Calculated properties

When a substitutional Co impurity at the Ta site (CoTa) in anti-CdI2-type tantalum hemicarbide (1 in 18) is calculated with DFT (r2SCAN) (remark: doubtful), the substitution energy is 2.90 eV.
We ran DFT-PBEsol on a substitutional Ca impurity at the Nb site (CaNb) in AlNb2C MAX phase (1 in 16) and found that its substitution energy is 2.21 eV.
We ran PET-OMat-S (machine-learned potential) on a substitutional Ni impurity at the Si site (NiSi) in Co2BaSi2 [#139] (1 in 10) (remark: doubtful: this method may have relaxed the cell to another structure than the given one) and found that its substitution energy is 2.54 eV.
We ran DFT (r2SCAN) on a substitutional N impurity at the C site (N_C) in Al2V3C [#213] (1 in 4) and found that its substitution energy is -1.39 eV.
When a substitutional Sb impurity at the Se site (SbSe) in Zn5CdSeTe5 [#156] (1 in 4) is calculated with DFT-PBEsol, the substitution energy is 2.10 eV.
When a substitutional In impurity at the Ge site (InGe) in GaCa5Ge2 [#140] (1 in 8) is calculated with hybrid DFT (HSE06) (remark: doubtful: it includes the strain energy of another functional's geometry), the substitution energy is 0.90 eV.
We ran DFT (r2SCAN) on a substitutional Ga impurity at the Sn site (GaSn) in SnGe2Si5 [#38] (1 in 4) and found that its substitution energy is -0.23 eV.
We ran DFT (LDA) on a substitutional Y impurity at the Ir site (YIr) in Ir3Mo [#194] (1 in 18) (remark: doubtful: it includes the strain energy of another functional's geometry) and found that its substitution energy is 1.63 eV.
When a substitutional Ca impurity at the Zn site (CaZn) in LiNbO3-type zinc metatitanate [#161] (1 in 8) is calculated with SevenNet-0+D3(BJ) (machine-learned potential), the substitution energy is -3.66 eV.
We ran MS0 on a substitutional Hg impurity at the Ga site (HgGa) (site 5 of 6) in Ga6NP3As2 [#6] (1 in 12) (remark: doubtful: it includes the strain energy of another functional's geometry) and found that its substitution energy is 1.33 eV.
When a substitutional Ni impurity at the Si site (NiSi) in zinc silicate-V (1 in 4) is calculated with DFT (r2SCAN), the substitution energy is 7.44 eV.
When Si substituting for B in GaAlBN3 [P21] (1 in 6) is calculated with DFT-PBEsol, the substitution energy is 2.14 eV.
When a substitutional vanadium impurity at the Al site (site 2 of 2) in D022 niobium trialuminide [#139] (1 in 27) is calculated with MACE-MPA-0 (machine-learned potential), the substitution energy is 1.40 eV.
When a substitutional W impurity at the Ta site (WTa) in ScGe2TaO8 [#82] (1 in 4) is calculated with DFT (r2SCAN), the substitution energy is 3.99 eV.
We ran r2SCAN+D3(BJ) on a substitutional Be impurity at the N site (BeN) in AgNCO [#11] (1 in 12) and found that its substitution energy is 2.20 eV.
When C substituting for O in reidite (ZrSiO4) [I41/a] (1 in 16) is calculated with AM05 (remark: doubtful: it includes the strain energy of another functional's geometry), the substitution energy is 8.68 eV.
When a substitutional Pd impurity at the Si site (PdSi) (site 3 of 3) in 6H-silicon carbide (1 in 24) is calculated with optB88-vdW (remark: doubtful: it includes the strain energy of another functional's geometry), the substitution energy is 4.79 eV.
When In substituting for Ga (next to 4 N) in Ga2NP [R3m] (1 in 16) is calculated with BEEF-vdW, the substitution energy is 0.42 eV.
We ran DFT (LDA) on In substituting for Ge (site 1 of 3) in Ge3Si3C4 [Imm2] (1 in 15) (remark: doubtful: it includes the strain energy of another functional's geometry) and found that its substitution energy is 0.63 eV.
We ran PET-MAD-S 1.6 (machine-learned potential) on a substitutional Pt impurity at the Pd site (PtPd) in InPd2La2 [#127] (1 in 12) and found that its substitution energy is -0.74 eV.
When a substitutional Sb impurity at the Ti site (SbTi) in γ-CuTi-type AgTi (1 in 16) is calculated with r2SCAN+D3(BJ)-ATM, the substitution energy is -0.33 eV.
We ran DFT (r2SCAN) on a substitutional Ni impurity at the Cu site (NiCu) in CuLaO2 [#194] (1 in 8) and found that its substitution energy is 0.68 eV.
When a substitutional Nb impurity at the U site (NbU) in AlB2-type uranium diboride (1 in 12) is calculated with DFT (r2SCAN), the substitution energy is 0.27 eV.
We ran PET-OMAD-S (machine-learned potential) on a substitutional Pb impurity at the Ge site (PbGe) in In3CoSc3Ge2 [#157] (1 in 6) and found that its substitution energy is 1.25 eV.